GaSbSe (No. 156) | r2SCAN with spin-orbit coupling | band gap calculated with r2SCAN including spin-orbit coupling 0.00 eV